When the homogeneous gas-phase protolytic reaction between HfF$_{4}$ and CH$_{3}$OH producing Hf(CH$_{3}$O)F$_{3}$ and HF is calculated with CCSD(T)//ωB97X-D3(BJ) (remark: the same calculation in ωB97M-V missed its lab check on transition metals' reaction enthalpies), the reaction enthalpy at 298 K is 24.4 kJ/mol.
We ran PBE0-D3(BJ) on the gas-phase reaction Al(iBu)3 + NH3 → Al(iBu)2(NH2) + isobutane (remark: not checked against measurements) and found that its reaction enthalpy at 298 K is -97.3 kJ/mol and its reaction entropy at 298 K and 1 bar is 25 J/(mol K).
We ran ωB97M-V//ωB97X-D3(BJ) on the gas-phase reaction Ru(C2H5)Cp(CO) + C6H5OH → RuH(OC6H5)(C2H5)Cp(CO) (second reactant: a molecular model of a phenolic hydroxyl; surface modeled: an oxidised carbon mask, or a resist) (remark: not checked against measurements; a species has a lower, rearranged form) and found that its reaction enthalpy at 298 K is 40.2 kJ/mol, its Gibbs energy of reaction at 100 °C and 1 bar is 110.5 kJ/mol, its Gibbs energy of reaction at 200 °C and 1 bar is 130.2 kJ/mol, its Gibbs energy of reaction at 300 °C and 1 bar is 149.9 kJ/mol and its Gibbs energy of reaction at 400 °C and 1 bar is 169.5 kJ/mol.
We ran ωB97M(2)//PBE0-D3(BJ) on the gas-phase reaction AlH2(CH3O) → AlH(CH3O) + H (remark: not checked against measurements) and found that its reaction enthalpy at 298 K is 355.5 kJ/mol.
We ran ωB97M-V//ωB97X-D3(BJ) on the gas-phase protolysis Ru(C2H5)Cp(CO)2 + HCl → Ru(C2H5)Cl(CO)2 + CpH (remark: this method missed its lab check on transition metals' reaction enthalpies) and found that its reaction enthalpy at 298 K is 105.2 kJ/mol, its Gibbs energy of reaction at 100 °C and 1 bar is 88.7 kJ/mol, its Gibbs energy of reaction at 200 °C and 1 bar is 84.2 kJ/mol, its Gibbs energy of reaction at 300 °C and 1 bar is 79.8 kJ/mol and its Gibbs energy of reaction at 400 °C and 1 bar is 75.5 kJ/mol.
When the gas-phase reaction AlMe2(OEt) → AlHMe2 + MeCHO is calculated with r2SCAN-D4//PBE0-D3(BJ) (remark: not checked against measurements), the reaction enthalpy at 298 K is 205.6 kJ/mol.
We ran r2SCAN+rVV10//PBE0-D3(BJ) on the gas-phase reaction cyclo[CH2CH2CH2CH2CHCH] → cyclo[CH2CH2CH2CHCHCH] + H (remark: not checked against measurements) and found that its reaction enthalpy at 298 K is 320.9 kJ/mol.
When the gas-phase ligand-exchange reaction SiH(CH$_{3}$)$_{3}$ + Si$_{2}$H$_{6}$ → SiH$_{2}$(CH$_{3}$)$_{2}$ + CH$_{3}$SiH$_{2}$SiH$_{3}$ is calculated with PW6B95-D3(BJ)//ωB97X-D3(BJ) (remark: not checked against measurements), the reaction enthalpy at 298 K is 4.9 kJ/mol.
When the gas-phase reaction In(NEt2) → In(NHEt) + C2H4 is calculated with ωB97M-V//PBE0-D3(BJ) (remark: not checked against measurements), the reaction enthalpy at 298 K is 81.3 kJ/mol, the Gibbs energy of reaction at 298 K and 1 bar is 30 kJ/mol, the Gibbs energy of reaction at 500 K and 1 bar is -5 kJ/mol and the Gibbs energy of reaction at 700 K and 1 bar is -40 kJ/mol.
When the gas-phase reaction Mg(NiPr2)2 → Mg(NHiPr)(NiPr2) + propene is calculated with CCSD(T)//PBE0-D3(BJ) (remark: not checked against measurements), the reaction enthalpy at 298 K is 77.3 kJ/mol.
When the gas-phase ligand exchange Ga(C2H5)3 + Si2H6 → GaH(C2H5)2 + CH3CH2SiH2SiH3 is calculated with CCSD(T)//ωB97X-D3(BJ) (remark: not checked against measurements), the reaction enthalpy at 298 K is -4.8 kJ/mol.
When the gas-phase reaction Al(Me-amd)(CH3)2 → Al(CH3)2 + Me-amd (Me-amd: N,N'-dimethylacetamidinate) is calculated with RPBE//PBE0-D3(BJ) (remark: not checked against measurements), the reaction enthalpy at 298 K is 423.0 kJ/mol.
We ran CCSD(T)//PBE0-D3(BJ) on the gas-phase reaction Ga(iPr)3 + H2O → Ga(iPr)2(OH) + C3H8 (remark: not checked against measurements) and found that its reaction enthalpy at 298 K is -94.3 kJ/mol.
We ran ωB97M-V//ωB97X-D3(BJ) on the gas-phase ligand-exchange reaction ZrF$_{4}$ + Si$_{2}$H$_{6}$ → ZrHF$_{3}$ + SiH$_{3}$SiH$_{2}$F (remark: not checked against measurements) and found that its reaction enthalpy at 298 K is 100.6 kJ/mol, its Gibbs energy of reaction at 100 °C and 1 bar is 90.7 kJ/mol, its Gibbs energy of reaction at 200 °C and 1 bar is 88.2 kJ/mol, its Gibbs energy of reaction at 300 °C and 1 bar is 85.7 kJ/mol and its Gibbs energy of reaction at 400 °C and 1 bar is 83.3 kJ/mol.
When the gas-phase reaction Ba(OEt)2 → BaH(OEt) + MeCHO is calculated with CCSD(T)//PBE0-D3(BJ) (remark: not checked against measurements), the reaction enthalpy at 298 K is 229.4 kJ/mol.
We ran PBE0-D3(BJ)//ωB97X-D3(BJ) on the gas-phase abstraction RuOF4 + H → RuOF3 + HF (remark: the same calculation in ωB97M-V missed its lab check on transition metals' reaction enthalpies) and found that its reaction enthalpy at 298 K is -273.5 kJ/mol.
When the gas-phase reaction CH3CHCCCH2 → CH3CCCCH + H2 is calculated with rev-vdW-DF2//PBE0-D3(BJ) (remark: not checked against measurements), the reaction enthalpy at 298 K is 137.0 kJ/mol.
When the gas-phase reaction Ga(Me-amd) + H2O → Ga(OH) + HMe-amd (Me-amd: N,N'-dimethylacetamidinato) is calculated with ωB97M(2)//PBE0-D3(BJ) (remark: not checked against measurements), the reaction enthalpy at 298 K is -9.3 kJ/mol.
We ran PBE0-D3(BJ) on the gas-phase reaction Al(acac)Cl2 → AlCl2 + acac (acac: acetylacetonate) (remark: not checked against measurements) and found that its reaction enthalpy at 298 K is 569.3 kJ/mol and its reaction entropy at 298 K and 1 bar is 216 J/(mol K).
When the homogeneous gas-phase protolytic reaction between GeH$_{4}$ and CH$_{3}$OH producing GeH$_{3}$OCH$_{3}$ and H$_{2}$ is calculated with PW6B95-D3(BJ)//ωB97X-D3(BJ), the reaction enthalpy at 298 K is -12.1 kJ/mol.
We ran optB88-vdW//PBE0-D3(BJ) on the gas-phase reaction Si(CH3)3(OH) → Si(CH3)2(O) + CH4 (remark: not checked against measurements) and found that its reaction enthalpy at 298 K is 139.0 kJ/mol.
When the gas-phase reaction CoI2 → Co + I2 is calculated with PBE0-D3(BJ) (remark: not checked against measurements; spin-orbit coupling is treated only roughly), the reaction enthalpy at 298 K is 389.4 kJ/mol and the reaction entropy at 298 K and 1 bar is 118 J/(mol K).
When the gas-phase reaction Si(CH3)3(OC(CF3)(CHC(CF3)(O))) → Si(CH3)3(OC(CF3)(CHCO)) + CF3 is calculated with optB88-vdW//PBE0-D3(BJ) (remark: not checked against measurements), the reaction enthalpy at 298 K is 317.1 kJ/mol.
We ran CCSD(T)//ωB97X-D3(BJ) on the gas-phase silylation reaction SiH$_{2}$Cl$_{2}$ + SiH$_{4}$ → SiH$_{3}$SiH$_{2}$Cl + HCl (remark: not checked against measurements) and found that its reaction enthalpy at 298 K is 96.6 kJ/mol.